MgNi2P2 (space group I4/mmm), Co substituting for Ni, 1 in 10
functional: PET-OMat-S (machine-learned potential)
energy of substitution: -0.08 eV

La4PtSeS2 (space group P2/m), P substituting for Se, 1 in 4
functional: PET-OMat-S (machine-learned potential)
energy of substitution: 0.75 eV

Pd (space group Fm-3m), Re substituting for Pd, 1 in 27
functional: PBEsol
energy of substitution: -0.22 eV

pyrite-type PdSe2, C replacing Se (C_Se), 1 of 16 replaced
functional: SevenNet-l3i5 (machine-learned potential)
energy of substitution: 3.11 eV

MgPtIn4 (space group I4/mcm), Ni substituting for Pt, 1 in 4
functional: AM05
remark: doubtful: it includes the strain energy of another functional's geometry
energy of substitution: 1.21 eV

baddeleyite TiO2, Cu replacing Ti (Cu_Ti), 1 of 8 replaced
functional: BLYP
remark: doubtful: it includes the strain energy of another functional's geometry
energy of substitution: 9.76 eV

In2GaAl2As5 (space group I-4m2), Hg substituting for Al, 1 in 6
functional: r²SCAN+D3(BJ)-ATM
energy of substitution: 2.13 eV

TiTl2FCl4 (space group P4/mmm), S replacing Cl (S_Cl), 1 of 16 replaced
functional: HSE06
energy of substitution: 1.58 eV

CoCu3Al4 (space group P4/mmm), Zn substituting for Al (next to 6 Al and 8 Cu), 1 in 16
functional: r2SCAN
energy of substitution: 0.01 eV

Ti3Sr2O8 (space group C2/m), Ta replacing Ti (Ta_Ti) (site 2 of 2), 1 of 6 replaced
functional: PBEsol
energy of substitution: 1.09 eV

AgAu2Sr5 (space group Fmmm), In replacing Au (In_Au), 1 of 8 replaced
functional: PBEsol
energy of substitution: 1.04 eV

cubic TiC, Cl replacing C (Cl_C), 1 of 27 replaced
functional: r²SCAN+D3(BJ)-ATM
remark: doubtful
energy of substitution: 0.38 eV

Mg2SiO4 (space group Cmc21), Re replacing Mg (Re_Mg) (4-fold site), 1 of 12 replaced
functional: HSE06
remark: doubtful: it includes the strain energy of another functional's geometry
energy of substitution: 8.31 eV

ZnCuRhHf (space group F-43m), Nb replacing Hf (Nb_Hf), 1 of 8 replaced
functional: r2SCAN
energy of substitution: 0.92 eV

NiSc2La (space group P4/mmm), Mn replacing Ni (Mn_Ni), 1 of 8 replaced
functional: r2SCAN
energy of substitution: 1.58 eV

h-InYO3, As replacing In (As_In), 1 of 6 replaced
functional: PBEsol
energy of substitution: 1.94 eV

Al7Rh2Ru5 (space group P2/m), Zn replacing Al (Zn_Al) (site 3 of 4), 1 of 14 replaced
functional: PBEsol
energy of substitution: 1.63 eV

AlGa2PSb2 (space group Cm), Ge replacing Sb (Ge_Sb), 1 of 10 replaced
functional: r2SCAN
remark: doubtful
energy of substitution: 0.68 eV

X1-Lu2SiO5, Ge replacing Si (Ge_Si), 1 of 4 replaced
functional: WC
remark: doubtful: it includes the strain energy of another functional's geometry
energy of substitution: 3.79 eV

ordered Ba0.5Ca0.5HfO3 (space group Imm2), Cl replacing O (Cl_O) (site 2 of 3), 1 of 18 replaced
functional: HSE06
energy of substitution: 5.28 eV

Al5Zn2Sr (space group Immm), Tl replacing Al (Tl_Al) (7-fold site), 1 of 20 replaced
functional: optB88-vdW
remark: doubtful: it includes the strain energy of another functional's geometry
energy of substitution: 0.71 eV

ordered CdIn1.5Al0.5O4 (space group R-3m), Ge replacing In (Ge_In), 1 of 6 replaced
functional: PBEsol
energy of substitution: 0.19 eV

InLi2NaF6 (space group R3), Zn replacing Li (Zn_Li) (site 1 of 2), 1 of 8 replaced
functional: PBEsol
energy of substitution: 3.79 eV

B20 NiSi (space group P213), V substituting for Ni, 1 in 16
functional: HSE06
energy of substitution: -0.94 eV